Calculated properties

| crystal | symmetry | system | method | remark | result | lab value |
|---|---|---|---|---|---|---|
| Rh2CrMg | P4/mmm, No. 123 | - | DFT (r2SCAN) | - | longitudinal sound speed in the polycrystalline material 5.506 km s⁻¹; S-wave velocity of the polycrystalline material 2.986 km s⁻¹; Debye temperature from elastic wave velocities 410.0 K | - |
| pyrite palladium diselenide | - | +2% uniaxial strain along [010] | DFT (PBEsol) | - | elastic strain energy 0.637 meV/atom; uniaxial stress (+ tensile, − compressive) 0.825 GPa | - |
| TbAgS2 | R-3m | - | PBEsol+U+SOC | - | largest atomic spin magnetic moment 5.840 μ_B; maximum on-site orbital magnetic moment (absolute value) 1.455 μ_B | - |
| TlLaTe2 | R-3m, No. 166 | - | DFT (r2SCAN) | - | single-crystal elastic constant C13 22.27 GPa; single-crystal elastic constant C33 45.52 GPa; single-crystal elastic constant C44 22.75 GPa; Poisson's ratio (Voigt–Reuss–Hill average) 0.264; longitudinal sound speed in the polycrystalline material 2.874 km s⁻¹; S-wave velocity of the polycrystalline material 1.629 km s⁻¹ | - |
| ordered Sn0.25Ge0.125Si0.625 | Cmm2, No. 35 | - | DFT (LDA) | doubtful: the gap is so narrow that the bands may be inverted | hole conductivity effective mass (directional harmonic mean) 0.172 m_e | - |
| Sc5SbTe4 | Immm, No. 71 | on the lattice of Sc5AsTe4 | hybrid DFT (HSE06) | - | calculated band gap 0.0 eV | - |
| 2H-niobium disulfide | - | +1.5% uniaxial strain along [1-100] | r²SCAN+D3(BJ) | - | ⟨ε⊥⟩ -0.348 % | - |
| α-alane (aluminum hydride) | - | at 10 GPa | DFT (PBEsol) | - | hole conductivity effective mass (directional harmonic mean) 0.712 m_e | - |
| lithium gallium nitride (Li3GaN2) | Ia-3, No. 206 | -3% biaxial strain in the (110) plane | hybrid DFT (HSE06) | - | calculated direct band gap 3.673 eV; hole conductivity effective mass (directional harmonic mean) 0.714 m_e | unstrained Li3GaN2 (Ia-3): optical gap = 4.15 eV (optical absorbance) |
| Na2SrS2 | I4/mmm, No. 139 | - | DFT (PBEsol) | doubtful: the cell is unstable against strain in DFT | single-crystal elastic constant C11 85.54 GPa; single-crystal elastic constant C12 11.35 GPa; single-crystal elastic constant C13 17.78 GPa; single-crystal elastic constant C33 101.2 GPa; single-crystal elastic constant C44 -10.26 GPa | - |
| AuRhO2 | P63/mmc | - | N12 | without LO-TO splitting | highest phonon wavenumber at q = 0 (without LO–TO splitting) 624 cm⁻¹ | - |
| Mn2VSi | P4/mmm, No. 123 | +3% biaxial strain in the (001) plane, other dimensions held | vdW-DF2 | - | magnetization M 0.2 μ_B/atom | - |